DFT results

Q: What does HSE06 (relaxed in HSE06) give for a substitutional chlorine impurity (Cl_O) in amorphous InGaZnO₄ (parent site O, CN = 3: Ga 1.83 Å, Zn 1.93 Å, Zn 1.96 Å, Fermi level: CBM, references: ½Cl₂, ½O₂) (remark: a learned potential made the glass; not checked against measurements; one site in one model; includes a lasting rearrangement of the glass)?
A: The defect formation energy, q = -1 is 3.21 eV.

Q: What does r2SCAN+rVV10//rev-vdW-DF2 give for Cp adsorbed on Rh(111) precovered with 4.0 CO per nm² (1.01 nm² cell) (remark: the same calculation in rev-vdW-DF2 missed its lab check on clean surfaces; the slab's lower magnetic state isn't used)?
A: The formation energy w.r.t. CH₄(g) + H₂(g) is 3.71 eV and the shift in adsorption energy vs. the clean surface (positive if weaker) is -0.30 eV.

Q: What does r2SCAN+rVV10//rev-vdW-DF2 give for oxygen adatom on oxygen-precovered molybdenum (110) (4.6 × 10¹⁴ preadsorbed atoms/cm²) (surface cell area 1.75 nm²) (remark: the same calculation in rev-vdW-DF2 missed its lab check on clean surfaces)?
A: The formation energy w.r.t. H₂O(g) + H₂(g) is -1.77 eV.

Q: What does rev-vdW-DF2 give for SiH2F adsorbed on Ru(0001) (remark: this method missed its lab check; some starts fell apart, so it may be short-lived)?
A: The formation energy E_f with respect to gaseous HF, SiH₄ and H₂ is -3.60 eV.

Q: What does optB88-vdW//rev-vdW-DF2 give for CCHCHCHCC adsorbed on Ir(111) with an O precoverage of 5.8 nm⁻² (surface cell area 1.03 nm²) (remark: the same calculation in rev-vdW-DF2 missed its lab check on clean surfaces)?
A: The formation energy w.r.t. CH₄(g) + H₂(g) is 7.41 eV and the shift in adsorption energy vs. the clean surface (positive if weaker) is 1.07 eV.

Q: What does rev-vdW-DF2 give for CH₃C(CH₃)N on the Ni/Si-terminated (111) surface of NiSi (remark: this method missed its lab check)?
A: The formation energy E_f with respect to gaseous CH₄, NH₃ and H₂ is 1.58 eV.